Calculated properties

r²SCAN gives CaPdRhGe2 (space group I-4m2, #119) a density of states within about 0.2 eV of the Fermi level of 0.531 states/eV per atom, a Drude plasma energy (mean over directions) of 4.250 eV, a Drude plasma energy (in the basal plane) of 4.156 eV, a Drude plasma energy (along c) of 4.432 eV, a resistivity times mean free path, ρλ (mean over directions) of 14.02 10⁻¹⁶ Ω m² and a resistivity times mean free path, ρλ (in the basal plane) of 13.30 10⁻¹⁶ Ω m².

rev-vdW-DF2 gives CTe (space group P213, #198) a volume of 19.4 Å³ per atom.

PBEsol predicts that SnCSi (space group P-3m1) has an energy of formation of 0.45 eV per atom.

LDA predicts that Ti3InN (space group Pm-3m) (+2% biaxial strain in the (001) plane, other dimensions held) has a lowest optical phonon at the zone centre (negative if imaginary) of 163.4 cm⁻¹.